| crystal | system | functional | remark | result |
|---|---|---|---|---|
| a free-standing (110) film of 3 cation layers cut from monoclinic (P21/c) HfO2 | bare | r²SCAN+rVV10 | not checked against measurements; it may have no barrier to the lower form; only metastable | mean d(M–O_2c) on the higher-E_vac face 2.00 Å; mean QTAIM charge of O coordinated by 2 cations at the surface with the higher vacuum level -1.25 e; mean d(M–O_3c) on the higher-E_vac face 2.12 Å; mean QTAIM charge of O coordinated by 3 cations at the surface with the higher vacuum level -1.31 e |
| a free-standing (110) film of 8 cation layers cut from tetragonal (P42/nmc) ZrO2 | indexed on a 3.6 × 3.6 × 5.2 Å cell, bare | r²SCAN+rVV10 | not checked against measurements; it may have no barrier to the lower form; only metastable | mean cation–O bond length for 2-coordinate O at the surface 2.04 Å; average Bader charge on surface O atoms bonded to 2 cations -1.27 e; mean cation–O bond length for 4-coordinate O at the surface 2.26 Å; average Bader charge on surface O atoms bonded to 4 cations -1.35 e |